compound & case & theory & remark & log10 of the equilibrium fractional coverage by the intact molecule at 250 °C, ignoring reactions \\
\hline
2×1-reconstructed Si(100) with both atoms of each dimer terminated by one H apiece & butanal adsorbed, 1.18 nm² cell, gas at 10 Pa & transition-state theory on optB88-vdW//r2SCAN+rVV10 & not checked against measurements & -8.4 \\